Within r2SCAN+rVV10//rev-vdW-DF2, the reaction Mo(C6H6)(CO)* → Mo(C6H6)* + CO* on Mo(110) precovered with 8.0 O per nm² (1.12 nm² cell) (remark: the same calculation in rev-vdW-DF2 missed its lab check on clean surfaces' barriers; the barrier may be too high, as the path starts above the reactants' lowest state; the layer rearranges into a higher form than its reference, and a lower one may exist; the clean surface was searched harder than the layer; it binds differently on the clean surface) is found to have a ΔEa,app (covered − clean), with gas-phase reference states of 1.97 eV.
Within HSE06 on r2SCAN geometries, an O atom (bonded to 3 Ga; 2.75 Å from the defect) at interstitial H (charge -1; as H on metal; nearest metals Ga at 1.6 Å, Ga at 2.6 Å, Ga at 3.1 Å, Ga at 3.2 Å and Ga at 3.3 Å) in amorphous In-Ga oxide (In:Ga = 1:5) (remark: such values missed their lab check; a learned potential made the glass; usually not the lowest form at this charge) is found to have an oxygen-17 quadrupolar coupling C_Q of 6.23 MHz.
An O atom (bonded to 2 Ga and 1 Zn; 3.05 Å from the defect) at an O vacancy (charge 0; the missing O was bonded to 1 Ga and 3 Zn; nearest metals Zn at 1.5 Å, Ga at 1.7 Å, Zn at 2.0 Å, Zn at 3.1 Å and Zn at 3.2 Å) in a-Ga-Zn-O (cation ratio Ga:Zn = 1:2) was studied in r2SCAN meta-GGA (remark: not checked against measurements; a learned potential made the glass; with the core hole its sign may differ), where its O 1s binding energy shift in the initial-state approximation, relative to the O mean in the pristine film equals 0.05 eV and its O 1s binding energy shift in the initial-state approximation, relative to the same atom without the defect equals -0.04 eV.
Within r2SCAN meta-GGA, silicon substituted for aluminum at the symmetrical Σ11 (113)[1-10] tilt boundary in Al3Sc with the L1_2 structure (substituting on the most compressed Al site, one solute atom per 1.11 nm²) (remark: not checked against measurements) is found to have a segregation energy from substitutional solution in the Al3Sc bulk (negative when the solute is bound) of -0.21 eV.
Within r2SCAN+rVV10, Al-substituted rutile TiO2 (16-f.u. supercell, 2 Al_Ti, 1 oxygen vacancy) (lowest arrangement found, (100) film at +2% biaxial strain, space group P1) (remark: not checked against measurements; the rutile cell can't hold a distortion that may lower it) is found to have an average bond length at the Al sites of 1.916 Å, a length of the shortest bond to any aluminum atom of 1.886 Å, an ECoN(Al) of 6, a maximum aluminum offset with respect to its site in the ideal structure of 0.07 Å, an average bond length at the Ti sites of 1.943 Å and a length of the shortest bond to any titanium atom of 1.760 Å.
Within HSE06 on r2SCAN geometries, an In atom (bonded to 5 O; 3.29 Å from the defect) at an O vacancy holding one H (charge -1; as H on metal; the missing O was bonded to 1 In, 1 Ga and 1 Zn; nearest metals In at 1.8 Å, Zn at 1.9 Å, Ga at 2.1 Å, In at 2.7 Å and In at 3.5 Å) in a-InGaZnO4 (remark: such values missed their lab check, which had only other elements; a learned potential made the glass; it may ionize in a larger cell; metals trap two of the electrons, and in HSE06 such forms are almost never as stable as charge +1) is found to have a ¹¹⁵In NMR quadrupolar coupling parameter C_Q of -184 MHz.
Within ωB97M-V//ωB97X-D3(BJ), the splitting of a free RuFCl3 molecule into neutral RuFCl2 and Cl fragments (remark: not checked against measurements; a ground state's spin is unsure) is found to have a BDE(0 K) of 2.27 eV.
Si–O bond cleavage in SiF3-OSi(OH)3 (a cluster model of SiO2) by H3PO4 together with H3O⁺ in aqueous solution (3 further explicit waters, etchant at 1 mol/L, its parts already together, associative path) was studied in LC-ωPBE-D3(BJ)/SMD//B3LYP-D4 (remark: this method missed its lab check; the change with temperature is unreliable), where its log10 of the Eyring rate constant per bond (s⁻¹) at 80 °C and 1 M preassociated etchant equals 3.7 and its log10 of the Eyring rate constant per bond (s⁻¹) at 160 °C and 1 M preassociated etchant equals 3.3.
Within r2SCAN-D4//PBE0-D3(BJ), the gas-phase reaction BMe2(nBu) → BHMe2 + C4H8 (C4H8: 1-butene) (remark: not checked against measurements) is found to have a reaction enthalpy ΔHr at T = 298 K of 132.2 kJ/mol.
AlEt3 adsorbed on Si0.5Ge0.5(100), with OH on each dimer's Si and H on its Ge, on alternate sides of the row (coverage 0.82 per nm², reacted: split into AlC4H11O (with OH from the surface, unbound) and C2H5 (on Si), 1 Al-C bond opened) was studied in RPBE-D3//r2SCAN+rVV10 (remark: not checked against measurements; one random arrangement of the alloy; counts from the monomer, though the vapour can be largely dimers; other products may be lower), where its reactive adsorption energy relative to the gas-phase molecule (negative = exothermic) equals -1.53 eV.
Within B3LYP-D4/C-PCM, the second intermediate in the aqueous cleavage of the Ge-Ge bond of GeH2(OH)-GeH3 (a cluster model of germanium) by OH⁻ (3 further explicit waters, etchant at 1 mol/L, associative path; at this point: with the bond broken and a new group on the center) is found to have a Ge-Ge bond distance (bond to the leaving group) of 4.225 Å.
One impact of a neutral 6.8 eV Xe atom on clean (111) surface of platinum (incident at 45° from the normal, on a line that passes 1.61 Å from Pt at the top and 0.84 Å from Pt at the top, slab at 0 K, at the moment of the greatest force on the projectile) was studied in RPBE on r2SCAN geometries (remark: not checked against measurements; one trajectory, not a mean), where its potential energy U, with U = 0 for the slab at rest and the projectile infinitely far away equals 2.98 eV.
gaseous RuS2 (name: ruthenium disulfide) was studied in r2SCAN-D4//ωB97X-D3(BJ) (remark: not checked against measurements; a ground state's spin is unsure), where its adiabatic ionisation energy to the rearranged cation equals 8.24 eV, its vertical EA equals 2.36 eV, its adiabatic electron affinity Eea equals 2.57 eV and its E(neutral) − E(anion) at the anion's equilibrium geometry equals 2.70 eV.
Within transition-state theory on optB88-vdW//r2SCAN+rVV10, MoOCl4 adsorbed on bare TiN(100) surface (1.16 nm² cell, gas at 10 Pa) (remark: not checked against measurements; the adsorbed molecule has a nearly broken bond) is found to have a base-10 logarithm of the equilibrium fractional coverage of the intact adsorbate at 250 °C, without reactions of 0.0.
A Ga atom (neighbours O at 1.77, 1.86, 1.87 and 1.88 Å; nearest metal In at 2.76 Å; 2.41 Å from the defect) at an O vacancy (charge +2; the missing O was bonded to 2 In and 1 Ga; nearest metals In at 2.3 Å, Ga at 2.4 Å, In at 2.4 Å, In at 2.7 Å and Ga at 3.5 Å) in amorphous In-Ga-Zn oxide (In:Ga:Zn = 2:1:1) was studied in HSE06 on r2SCAN geometries (remark: such values missed their lab check; a learned potential made the glass; includes a lasting rearrangement of the glass), where its NQCC C_Q for Ga-71 equals -18.2 MHz and its quadrupolar asymmetry equals 0.35.
The reaction Ru(PhEt)(Et-chd) → Ru(PhEt)* + Et-chd* (Ru(PhEt)(Et-chd) = (1-ethyl-1,4-cyclohexadiene)(ethylbenzene)ruthenium) at a full inhibitor layer of (dimethylamino)trimethylsilane (bound by SiMe3(NMe2) → SiC5H14N* + ½ H2; 1.9 per nm²) on clean ruthenium (0001) surface (1.57 nm² cell) was studied in r2SCAN+rVV10 (remark: not checked against measurements; from a constrained structure, not a true saddle; the inhibitors move aside, over an unknown barrier), where its energy of the transition state with respect to the separated reactants equals 2.04 eV, its Ea from the adsorbed state equals 2.37 eV and its transition-state energy difference between the inhibited and uninhibited surfaces (inhibited − uninhibited, each at its best site) equals 4.15 eV.